Calculated properties

crystal  symmetry  method  resistivity–mean free path product along the worst axis [×10⁻¹⁶ Ω m²]
ZrFeSi2  Pnma  DFT (r2SCAN)  166
Sc3IrGe2  Pnma  DFT (r2SCAN)  69.9
CuAg2Zn  P4mm  DFT (r2SCAN)  9.75
La5NSe4  I4/mmm  r²SCAN+rVV10  38.2